DFT results

Crystal  Symmetry  Method  Hyperbolic window width [eV]  avg. Im ε_inter for λ from 800 to 2500 nm
Sc₂HfPd₅  Pbam  r2SCAN  0.00  36